DFT results

Compound	Space group	Functional	Result
cesium potassium zinc selenide CsKZnSe<sub>2</sub>	P-4m2, tetragonal	PBEsol	density 4.218 g/cm³; mean distance to the nearest neighbour 2.905 Å; lattice constant a 4.761 Å; lattice constant c 6.867 Å; mean distance from the Zn site to its 4 nearest neighbours 2.649 Å
Mo2 S3 Te1	Ima2, orthorhombic	PBE	density 5.685 g/cm³; mean distance to the nearest neighbour 2.423 Å; lattice constant a 6.553 Å; lattice constant b 10.18 Å; lattice constant c 7.279 Å; mean distance from the Mo site to its 6 nearest neighbours 2.536 Å
B2 Ga1 N4 Sc1	P-42m, tetragonal	PBEsol	density 4.481 g/cm³; mean distance to the nearest neighbour 1.729 Å; lattice constant a 3.999 Å; lattice constant c 4.457 Å; mean distance from the B site to its 4 nearest neighbours 1.646 Å
Ag9Au5	P3m1	PBEsol	density 13.85 g/cm³; mean distance to the nearest neighbour 2.857 Å; lattice constant a 2.857 Å; lattice constant c 33.19 Å; mean distance from the Au site to its first shell of neighbours 2.865 Å